Calculated properties

Formula; Symmetry; System; Method; ¹⁷O quadrupolar coupling constant CQ [MHz]; Spin density integrated over the atom's Voronoi cell [electrons]
monoclinic HfO2; P21/c; Ta-In pair (Ta_Hf–In_Hf), charge +1, spin 1/2, about C1 symmetry, nucleus: O with 3 Hf at 2.03 to 2.16 Å, 2.74 Å from the atom with the most spin; r2SCAN on HSE06 geometries; -1.59; 0.084